Task: estimate the LDA result for TiCuAl2 in I-4m2.
Answer: volume 14.2 Å³ per atom